| Compound | Space group | System | Functional | Remark | Conduction-band effective mass [m0] |
|---|---|---|---|---|---|
| thortveitite-type Mg2As2O7 | C2/m | +2% uniaxial strain along [010], other dimensions held | DFT-PBEsol | - | 0.39 |
| triclinic C4H9NO2Se | No. 2 | - | r2SCAN+D3(BJ) | doubtful | 2.08 |
| tetragonal ordered Si0.5Ge0.5O2 | No. 82 | +1.8% shear deformation between [100] and [001] | DFT-HSE06 | - | 0.53 |
| tetragonal Cs2InH5 | No. 123 | uniaxially strained by -1% along [110] | DFT-PBEsol | - | 0.39 |
| orthorhombic Mg2Pb3S3Se2 | No. 44 | under 6 GPa pressure | DFT-r2SCAN | - | 0.29 |
| SO2 | Aea2 | at 1 GPa | DFT-r2SCAN | - | 2.44 |
| elpasolite Cs2NaYBr6 | Fm-3m | +1.6% biaxial strain in the (001) plane, other dimensions held | rSCAN | - | 1.43 |
| CaTeO4 | I41/a | - | DFT-PBEsol | - | 0.41 |
| C8H20Cu2I2N4S4 | P-1 | at 2 GPa | HSE06+D3(BJ) | doubtful | 3.77 |
| cubic NaCaCoH6 | No. 216 | - | SCAN | - | 0.74 |
| rhombohedral Li2AgAsI6 | No. 148 | under 2 GPa pressure | DFT-r2SCAN | doubtful | 0.47 |
| C4H16B5NO11 | P1 | -0.75% biaxial strain in the (001) plane | r2SCAN+D3(BJ) | doubtful: the cell isn't fully relaxed | 0.71 |